Simulation summary

At the r²SCAN+rVV10 level, BiGa3Te6 (space group R3m) shows a density of 6.850 g/cm³, a mean distance to the nearest neighbour of 2.844 Å, a lattice constant a of 4.106 Å, a lattice constant c of 58.96 Å and a mean distance from the Ga site to its 6 nearest neighbours of 2.868 Å.

According to MS0, Ga5AlP5As (space group P3m1) has a formation energy of -0.46 eV per atom.

At the HSE06 level, TiPtNiZn intermetallic (space group No. 119) (remark: without LO-TO splitting) shows a highest zone-center phonon frequency of 278 cm⁻¹.

According to PBEsol, the tin zirconium bromide SnZrBr₆ (space group No. 148) has a bulk modulus of 18 GPa.

At the r²SCAN level, rutile MgF₂ (space group No. 136) (started as Pnnm) shows an energy relative to the rutile structure of 0.00 meV/atom.

According to r²SCAN, LuAlSi2O7 (space group C2) has a formation energy of -3.29 eV per atom.

At the PBEsol level, SrSeO₄ (space group No. 88) (-2.25% biaxial strain in the (001) plane, other dimensions held) (remark: without LO-TO splitting) shows a highest zone-center phonon frequency of 868 cm⁻¹.

At the PBEsol level, MoCu3 (space group Pmmn) shows a density of states within about 0.2 eV of the Fermi level of 0.859 states/eV per atom.